First-principles data

1. neutral aqueous hydrolysis of Si(OH)3–Ge(GeH3)3 (a cluster mimicking SiGe) at the Si–Ge bond, associative mechanism, in pure water, 3 extra water molecules treated explicitly: PBE0-D3(BJ)/SMD//B3LYP-D4 (remark: this method missed its lab check; the change with temperature is unreliable; ωB97M-V's barriers for Ge and SiGe are far above those from measured etch rates) log10 of the Eyring rate per bond in s⁻¹ (80 °C, in pure water) 2.6, log10 of the Eyring rate per bond in s⁻¹ (160 °C, in pure water) 2.8
2. amorphous indium gallium oxide with an atomic In:Ga ratio of 3:1, O atom (bonded to 3 In; 2.93 Å from the defect) at an O vacancy (charge +2; the missing O was bonded to 3 In; nearest metals In at 2.4 Å, In at 2.6 Å, In at 2.8 Å, In at 2.8 Å and Ga at 2.9 Å): HSE06 on r2SCAN geometries (remark: such values missed their lab check; a learned potential made the glass) quadrupole coupling C_Q of ¹⁷O 5.46 MHz
3. monolayer CuGaP2Se6 with a CuInP2S6-type structure, uniform polarization reversal at fixed lattice, starting with the dipole pointing up, s is the path length over all atoms: r2SCAN+rVV10 (remark: not checked against measurements) height of the mobile cation above the layer's middle at s = 0.26 Å 1.00 Å, height of the mobile cation above the layer's middle at s = 0.52 Å 0.75 Å, height of the mobile cation above the layer's middle at s = 0.77 Å 0.50 Å, height of the mobile cation above the layer's middle at s = 1.02 Å 0.27 Å, height of the mobile cation above the layer's middle at s = 1.29 Å 0.00 Å
4. beta-gallia in No. 12, calcium replacing gallium, charge +1, spin 1, on the Ga site with 6 O at a mean 2.00 Å, about C1 symmetry, nucleus: Ca with 6 O at 2.16 to 2.31 Å, part of the defect, 2.31 Å from the atom with the most spin: PBEsol on HSE06 geometries quadrupole coupling eQVzz/h of ⁴³Ca -2.87 MHz, net spin on the atom (in its Voronoi cell) -0.003 electrons
5. Cl_O defect in a-In-Zn-O (In/Zn = 1/1), O site coordinated by two Zn (1.96, 2.22 Å) and two In (2.09, 2.14 Å) in the pristine host: HSE06 (relaxed in HSE06) (remark: a learned potential made the glass; not checked against measurements; one site in one model) Fermi level, counted upwards from the conduction band minimum, at which the ion takes two electrons and parts into a neutral O vacancy and a distant ion (charge +1) 0.68 eV
6. reaction H2* + I* → HI* + H* on Al-terminated θ-CuAl2(001) precovered with 6.8 I per nm², A = 1.46 nm²: RPBE//rev-vdW-DF2 (remark: not checked against measurements; the surface itself rearranges) reaction energy (each species adsorbed separately) -0.26 eV
7. Ir(hfac)(CO)2 adsorbed on Ir(111) precovered with 4.3 C2H5 per nm², 1.61 nm² cell, hfac: hexafluoroacetylacetonate: optB88-vdW//rev-vdW-DF2 (remark: the same calculation in rev-vdW-DF2 missed its lab check on clean surfaces) adsorption energy (negative if bound) -1.85 eV, change in adsorption energy from the clean surface (positive if weaker) 1.00 eV
8. aqueous cleavage of the Si-N bond of SiCl(OH)2-NHSiH3 (a cluster model of nitride with leftover Cl) by H2F3⁻, microsolvated by 3 extra waters, 1 mol/L etchant, associative route: ωB97M-V/SMD//B3LYP-D4 (remark: this method missed its lab check) Gibbs energy of the reactant complex relative to the separated reactants (25 °C) 8.3 kJ/mol, Gibbs energy of the first transition state relative to the separated reactants (Si-F forms and H transfer, 25 °C) 33.5 kJ/mol, Gibbs energy of the first intermediate relative to the separated reactants (adduct, 25 °C) -3.6 kJ/mol, Gibbs energy of the second transition state relative to the separated reactants (H transfer, 25 °C) 13.0 kJ/mol, Gibbs energy of the second intermediate relative to the separated reactants (adduct, 25 °C) -20.1 kJ/mol, Gibbs energy of the third transition state relative to the separated reactants (Si-N breaks, 25 °C) -9.6 kJ/mol
9. adsorbate-free Co (0001) facet, Si atom (in SiH3; bonded to 3 H, and to 3 Co of the surface) of the adsorbed product of the step SiH3(NiPr2) → SiH3* + NiPr2*, surface concentration Γ = 1.19 nm⁻²: PBEsol ΔSCF on r2SCAN+rVV10 geometries (remark: not checked against measurements; the product may have lower forms) core-level Si 2p3/2 binding-energy shift (relative to Si bonded to 3 H and N in gaseous SiH3(NiPr2), after adding the adsorbate-free surface's work function) -1.53 eV
10. Ti(CH3)2Cp adsorbed on Si/Ti-terminated Ti5Si3(0001): rev-vdW-DF2 (remark: this method missed its lab check; the program warned about an electronic state) formation energy (against Ti(s), CH4(g) and H2(g)) 3.43 eV
11. Mo Σ7 (321)[-111] symmetric tilt GB (bcc) containing Hf, substituted for Mo where the boundary is most open, one solute atom per 0.93 nm² of grain boundary: DFT-r2SCAN (remark: this method missed its lab check) segregation energy from a substitutional site in bulk Mo (negative if bound) -0.72 eV
12. an In dangling bond (backed by two P and one O) near the interface of Al2O3 on In-terminated InP(001), 0.4 Å into the InP from interface 2, the lower cation-terminated (001) face of InP against Al2O3, total charge 0, reaction: In• + NH3 → In-NH2 + H: LC-ωPBE (remark: one path at one site in one model; the released atom ends up bonded, not free; not checked against measurements) energy of the transition state relative to the neutral dangling bond alone and NH3 in the gas 1.45 eV, energy of the final state relative to the neutral dangling bond alone and NH3 in the gas 0.49 eV
13. C interstitial at the (101) twin boundary of MnP-type NiSi, solute concentration per unit boundary area: 0.99 nm⁻²: LAK + Landauer transport (remark: the same calculation in r2SCAN missed its lab check on pure metals' clean boundaries; a lower structure may exist; may not be converged) specific resistance added to the clean boundary's 0.4 fΩ m², specific resistance 2.15 fΩ m², mean electron reflection probability 57.1 %, Landauer conductance per area 0.2654 ×10¹⁵ S/m²
14. the product complex of the gas-phase reaction WF6 + Si(OH)(OSiH3)3 → W(OH)F5 + SiF(OSiH3)3, singlet; second reactant: a molecular model of a lone silanol; surface modeled: silica: PBE0-D3(BJ)//ωB97X-D3(BJ) (remark: not checked against measurements) enthalpy at 298 K relative to the separated reactants -69.3 kJ/mol
15. Au(111) surface carrying 27.5 adsorbed fluorine atoms per nm², with no termination before adsorption, reaction 1/2 F2(g) → F(surface), cell area 0.87 nm²: r2SCAN+rVV10 (remark: this method missed its lab check; a rebuilt layer, which a real surface needn't reach) mean reaction energy (from zero up to this coverage) -1.69 eV, mean reaction energy (from 20.6 per nm² up to this coverage) -1.64 eV
16. (101)-oriented alpha-cristobalite SiO2 with 4.9 Q3 Si-OH surface sites per nm², band of the umbrella of CH3 bonded to Al (2 modes per cell) at the reacting site after the step O-SiMe3* + AlMe3 → O-AlMe2* + SiMe4 (earlier: SiMe3(NMe2) binds at O-H and loses NMe2 as HNMe2), simulation cell of 1.6 nm²: rev-vdW-DF2 (remark: such values missed their lab check in r2SCAN+rVV10; the product may have lower forms) harmonic wavenumber (intensity-weighted mean) 1184 cm-1
17. oxidation of the SiF3-H Si-H bond by H2O2 in F⁻-containing aqueous solution, 3 more explicit waters, c(etchant) = 1 mol/L, etchant preassembled, oxidation in multiple steps: LC-ωPBE-D3(BJ)/SMD//B3LYP-D4 (remark: this method missed its lab check) Gibbs energy of the reactant complex relative to the separated reactants (25 °C) 21.3 kJ/mol, Gibbs energy of the first intermediate relative to the separated reactants (adduct, 25 °C) 3.5 kJ/mol, Gibbs energy of the second transition state relative to the separated reactants (Si-O forms and H transfer, 25 °C) 26.1 kJ/mol, Gibbs energy of the second intermediate relative to the separated reactants (adduct, 25 °C) 1.4 kJ/mol, Gibbs energy of the third transition state relative to the separated reactants (Si-O breaks, 25 °C) 10.7 kJ/mol, Gibbs energy of the third intermediate relative to the separated reactants (adduct, 25 °C) -2.9 kJ/mol
18. gaseous CuCl(PF3), name: chloro(trifluorophosphine)copper: B2GP-PLYP-D3(BJ)//ωB97X-D3(BJ) (remark: not checked against measurements; this method's vertical and adiabatic electronic energies are in an impossible order, so at least one is poor) vertical ionization energy 10.18 eV
19. amorphous 1:3:6 indium-gallium-zinc oxide, O vacancy holding one H (charge 0; as H on metal; the missing O was bonded to 4 Zn; nearest metals Zn at 1.8 Å, Zn at 2.2 Å, Zn at 2.8 Å, Zn at 2.9 Å and In at 3.4 Å): DFT-HSE06 (remark: not checked against measurements; a learned potential made the glass; it may ionize in a larger cell) energy relative to the mean of the two neighbouring charge states (positive if this form is never stable) 1.31 eV
20. adsorbate-free Al (111) facet, surface Al atom (bonded to 9 Al, and to Co of the adsorbate; 0.1 Å above the adsorbate-free surface's top heavy atom) beside the adsorbed product of the step CoCp2 → Co(C5H5)* + C5H5*, surface concentration Γ = 0.91 nm⁻²: r2SCAN ΔSCF on r2SCAN+rVV10 geometries (remark: its lab check passed, but had no case like this; the product may have lower forms) core-level Al 2p3/2 binding energy (from the Fermi level, calibrated to one measured line) 72.80 eV, core-level Al 2p3/2 binding-energy shift (relative to the substrate's own line) 0.15 eV, initial-state part of the Al 2p3/2 shift (relative to the substrate's own line) 0.19 eV, final-state (screening) part of the Al 2p3/2 shift (relative to the substrate's own line) -0.04 eV
21. regular Si-Si bond with added NH near the interface of Si4O5N2 on Si(001), d_int = 0.1 Å (in a-Si4O5N2, from interface #2): HISS (remark: one site in one model; shallow levels aren't counted; a lower structure may be missing; the passivant doesn't stay bonded at the defect; the defect moves or rebonds away from this site) stable charge across the gap of Si 0.00 e
22. amorphous 2:3:1 indium-gallium-zinc oxide, O atom (bonded to 2 In and 2 Zn; 2.67 Å from the defect) at an O vacancy (charge +2; the missing O was bonded to 2 Ga and 1 Zn; nearest metals Zn at 2.2 Å, In at 2.5 Å, Ga at 2.7 Å, Ga at 3.0 Å and Zn at 3.2 Å): LAK on r2SCAN geometries (remark: such values missed their lab check; a learned potential made the glass) quadrupole coupling C_Q of ¹⁷O 3.73 MHz
23. rock salt ZnO with Na on 4.17% of the cation sites and B on 4.17% of the cation sites, stress-free, one quasi-random Zn44Na2B2O48 cell: r2SCAN+rVV10 (remark: not checked against measurements) lattice constant a 4.269 Å
24. monolayer PbGeSSe adopting the SnS structure, with Ge and S located above Pb and Se, nonpolar reference, fully relaxed: r2SCAN+rVV10 (remark: not checked against measurements) energy relative to the polar form 280.48 meV per 4-atom cell
25. baddeleyite (zirconium oxide), carbon replacing oxygen, O site with CN = 3, q = -2, defect conc. 1E20/cm3, excl. free-carrier scattering, direction-averaged: r2SCAN + T-matrix and Boltzmann transport (remark: this method missed its lab check on dopants that give free carriers; the defect's scattering is probably a little low; the host's anharmonic force constants fit less well than usual) lattice thermal conductivity at 200 K 14.2 W/(m K), lattice thermal conductivity at 400 K 7.31 W/(m K), lattice thermal conductivity at 600 K 5.16 W/(m K)
26. adsorbate-free Ta (110) facet, surface Ta atom (bonded to 10 Ta, and to F of the adsorbate; level with the adsorbate-free surface's top heavy atom; one of 5 alike) beside reacted SiF4 (split into F3Si (on Ta) and F (on Ta)), surface concentration Γ = 0.81 nm⁻²: PBEsol ΔSCF on r2SCAN+rVV10 geometries (remark: its lab check passed, but had no case like this; other products may be lower) core-level Ta 4f7/2 binding energy (from the Fermi level, calibrated to one measured line) 22.19 eV, core-level Ta 4f7/2 binding-energy shift (relative to the substrate's own line) 0.62 eV
27. bare GaN (10-10) substrate, surface Ga atom (bonded to 3 N, and to Mo of the adsorbate; level with the adsorbate-free surface's top heavy atom) beside intact adsorbed Mo(CO)6, surface concentration Γ = 1.01 nm⁻²: PBEsol ΔSCF on r2SCAN+rVV10 geometries (remark: its lab check passed, but had no case like this; its calibration, in a metal, may not carry over) core-level Ga 2p3/2 binding energy (from the vacuum level of the adsorbate-free surface, calibrated to one measured line) 1122.41 eV
28. reaction N2H4* → 2 NH2* on Ru(10-15) precovered with 1.2 dmpd per nm², 1.69 nm² cell, dmpd: 2,4-dimethylpentadienyl: RPBE//rev-vdW-DF2 activation barrier from the adsorbed reactant 0.42 eV, reverse activation barrier from the separately adsorbed products 2.94 eV
29. amorphous form of InGaZnO4, O atom (bonded to 1 Ga and 2 Zn; 2.66 Å from the defect) at an O vacancy holding one H (charge -1; as H on metal; the missing O was bonded to 1 In, 1 Ga and 1 Zn; nearest metals Zn at 1.7 Å, In at 1.9 Å, Ga at 2.3 Å, Ga at 2.6 Å and Ga at 3.1 Å): HSE06 on r2SCAN geometries (remark: such values missed their lab check; a learned potential made the glass; it may ionize in a larger cell; metals trap two of the electrons, and in HSE06 such forms are almost never as stable as charge +1) quadrupole coupling C_Q of ¹⁷O 4.63 MHz
30. monolayer GaSe on a polar monolayer of α-In2Se3-type Al2Se3, 1×1 on 1×1 cells, the polar layer strained to fit, the polar layer's dipole towards GaSe, which lies on its fourfold side: rev-vdW-DF2 (remark: not checked against measurements) conduction band offset (GaSe's edge minus the polar layer's) -0.827 eV, conduction band edge of GaSe relative to the vacuum below the polar layer -5.768 eV
31. rhombohedral lanthanum aluminum oxide in No. 167, calcium replacing lanthanum next to the oxygen vacancy, lowest-energy structure taken separately for each charge: DFT-HSE06 (remark: rough, as the host's stress is far from linear; not checked against measurements) relaxation volume (charge +1, Fermi level at the valence band top) -2.5 Å³, relaxation volume (charge +1, Fermi level at the conduction band bottom) -3.9 Å³, slope of the formation energy with tensile biaxial strain in the (001) plane (charge +1, Fermi level at the valence band top) 46 meV/%, slope of the formation energy with tensile strain under uniaxial stress along [100] (charge +1, Fermi level at the valence band top, minimum over orientations) -14 meV/%, slope of the formation energy with tensile strain under uniaxial stress along [100] (charge +1, Fermi level at the valence band top, maximum over orientations) 22 meV/%
32. diffusion of the pair of substitutional S and a vacancy on Al sites along the coincidence interface of Al3Sc(111) with Ta-terminated WC-type TaN(0001), commensurate 1:4 interface supercell, rotated 0°, TaN strained -1.6%/-1.6%: RPBE (remark: the same calculation in r2SCAN missed its lab check; an idealized interface) segregation energy from the same defect in bulk Al3Sc (negative if bound) -0.04 eV